Computed values

- Sr2IrSi3 in Fmmm, (111) surface, ending in 2 Si over 2 Sr: r2SCAN tensile surface stress averaged over directions 0.3 N/m